Calculated properties

Task: estimate the binary-encounter-Bethe (BEB) theory on G0W0 levels//ωB97X-D3(BJ) result for gaseous SiMe(OMe)3 (name: trimethoxy(methyl)silane) (remark: not checked against measurements).
Answer: electron-impact ionization rate coefficient (Maxwellian electrons, kT = 2 eV) 2.8e-16 m³/s, electron-impact ionization rate coefficient (Maxwellian electrons, kT = 3 eV) 2.8e-15 m³/s, electron-impact ionization rate coefficient (Maxwellian electrons, kT = 5 eV) 2.1e-14 m³/s and electron-impact ionization rate coefficient (Maxwellian electrons, kT = 10 eV) 1.2e-13 m³/s

Task: estimate the binary-encounter-Bethe (BEB) theory on G0W0 levels//ωB97X-D3(BJ) result for gaseous SOF4 (name: thionyl tetrafluoride) (remark: not checked against measurements).
Answer: electron-impact ionization rate coefficient (Maxwellian electrons, kT = 2 eV) 1.7e-17 m³/s, electron-impact ionization rate coefficient (Maxwellian electrons, kT = 3 eV) 3e-16 m³/s, electron-impact ionization rate coefficient (Maxwellian electrons, kT = 5 eV) 3.6e-15 m³/s and electron-impact ionization rate coefficient (Maxwellian electrons, kT = 10 eV) 3.1e-14 m³/s